{"compound": "bare β-Ga2O3(010)", "system": "surface Ga atom (bonded to 5 O; 1.7 Å below the adsorbate-free surface's top heavy atom) beside reacted ZnEt2 (split into C2H5Zn (on Ga and O) and C2H5 (on Ga)), coverage 0.73 per nm²", "method": "r2SCAN on r2SCAN+rVV10 geometries", "remark": "the surface is metastable, as it has a lower form; other products may be lower", "Q_Bader of Ga (ground state) [e]": 1.92, "atoms-in-molecules (AIM) charge on Ga with the core vacancy present and its charge counted [e]": 2.30}
{"compound": "wurtzite GaN", "space_group": "P63mc", "system": "Be on Ga's site next to P on N's site, charge -1, atom: Ga with 3 N at 1.94 to 1.95 Å and 1 P at 2.20 Å, 2.2 Å from the defect", "method": "r2SCAN", "QTAIM atomic charge of Ga in the ground state [e]": 1.40, "Ga Bader charge variation ΔQ with respect to the perfect lattice [e]": -0.21}